First-principles data

We ran DD-RSH-CAM on aluminium nitride [#136] (uniaxially strained by +1.5% along [110]) and found that its computed bandgap is 5.9 eV. Measurements on unstrained AlN (wurtzite, P63mc) find a band gap of 6.2 eV (298 K).